{"compound": "amorphous InGaZnO4 of low density (5.53 g/cm³)", "system": "11 O atoms (those within 4 Å of the defect) at interstitial H (charge -1; as H on metal; nearest metals Ga at 1.7 Å, Ga at 2.0 Å, Zn at 2.9 Å, Ga at 2.9 Å and Ga at 3.4 Å)", "method": "DFT-r2SCAN", "remark": "not checked against measurements; a learned potential made the glass; usually not the lowest form at this charge; includes a lasting rearrangement of the glass; without the cell's charged background, about 0.2 eV higher per unit of positive charge", "average initial-state O 1s BE shift vs. the same atoms in the defect-free cell [eV]": -0.24}